Calculated properties

## Hf3S3Se2Te in P3m1
r2SCAN+D3(BJ) results
volume: 24.4 Å³ per atom

## BeHgCuTe3 in Imm2, orthorhombic
HSE06 results
remark: doubtful: it includes the strain energy of another functional's geometry
formation energy: -0.22 eV per atom

## In5AsAlP7 in R3m, rhombohedral
PBEsol results
formation energy: -0.15 eV per atom

## Y6As2Sb3Bi in C2/m, monoclinic, -1% isotropic strain within the (001) plane
r2SCAN results
calculated band gap: 0.00 eV

## In8P7As in Fmm2
mBJ results
calculated smallest direct gap: 1.403 eV

## C26H12Se8 in P-1
PBEsol+D3(BJ) results
hole mass (harmonic mean over directions): 2.171 m_e

## Hf2GeSiO8 in P-4m2, tetragonal, +0.5% isotropic strain within the (001) plane
LDA results
electron effective mass: 0.61 electron masses

## ordered Si0.3Ge0.7 in I-4m2, tetragonal
HSE06 results
volume: 21.9 Å³ per atom

## C5H8Cl8Ta2O5 in P2_1/c, monoclinic
r2SCAN+D3(BJ) results
volume: 15.8 Å³ per atom

## Y6FeBi2 in P-62m, hexagonal
MACE-MPA-0 (machine-learned potential) results
formation energy: -0.45 eV per atom

## CaNiO2 in P4/mmm, at 8 GPa
r2SCAN results
remark: doubtful: the run may have ended in a false, metastable or unconverged electronic or spin state
mean Fermi velocity: 2.323 10⁵ m/s
spin polarisation near the Fermi level: -60.94 %
largest spin moment on one atom: 0.336 μB

## Ti2PtS6 in C2/m, monoclinic, 6 GPa
r2SCAN+rVV10 results
remark: doubtful: the gap is so narrow that the bands may be crossed or inverted
calculated smallest direct gap: 0.111 eV